First-principles data

When interstitial B in WSi2 (space group I4/mmm) is calculated with RPBE (remark: not checked against measurements; may not be converged with the cell's size), the ΔEf relative to the most stable B site (Si-rich limit set by E_f = 0 for a native defect) is 0.72 eV.
When polar orthorhombic (Pca21) HfO2 with Sc on 6.25% of the cation sites and H on 3.12% of the anion sites (zero pressure, single Hf30Sc2O62H2 SQS realization, uniform (no nucleation or domain walls) switching through the tetragonal phase) is calculated with r2SCAN+rVV10 (remark: not checked against measurements), the ΔEsw (switching barrier) is 79.2 meV per formula unit, the reaction energy of polarization switching, E_final − E_initial, without dopant rearrangement is 5.8 meV per formula unit and the Psp (half the switching charge along c) is 51.4 μC/cm2.
We ran transition-state theory on ωB97M-V//r2SCAN+rVV10 on the reaction O-H* + ZrCl4 → O-ZrCl3* + HCl (first ligand exchange) on hydroxylated m-HfO2(-111) (2.3 terminal OH nm⁻², 2.3 bridging OH nm⁻²) (1.31 nm² surface cell) (remark: r2SCAN+rVV10 missed its lab check on barriers; a lower path may exist; other bonds change too) and found that its log10 of the rate constant in s⁻¹ from the adsorbed state at 100 °C is -3.0, its log10 of the rate constant in s⁻¹ from the adsorbed state at 200 °C is 0.4, its log10 of the rate constant in s⁻¹ from the adsorbed state at 300 °C is 2.6 and its log10 of the rate constant in s⁻¹ from the adsorbed state at 400 °C is 4.1.
We ran r2SCAN meta-GGA on an In atom (bonded to 6 O; 2.71 Å from the defect) at interstitial H (charge +1; as a hydroxyl; nearest metals In at 2.6 Å, In at 2.7 Å, In at 2.7 Å, Ga at 2.8 Å and In at 3.0 Å) in amorphous InGaZnO_x (In/Ga/Zn molar ratio 3/2/1) (remark: not checked against measurements; a learned potential made the glass; without the cell's charged background, about 0.2 eV higher per unit of positive charge; with the core hole its sign may differ) and found that its In 1s XPS binding energy shift (initial-state approximation) referenced to the mean of all In sites in the defect-free film is 0.10 eV and its ΔEB(In 1s, initial state) with respect to the same site in the defect-free cell is 0.19 eV.